crystal, symmetry, functional, remark, mean atomic volume [Å^3/atom]
Ba2Ir2Al7In, No. 10, DFT-r2SCAN, -, 22
Ni3AgCu2Al8, No. 6, EAM (force field), doubtful: it relaxed to a cell whose proportions differ from the given one's by over 8%, 15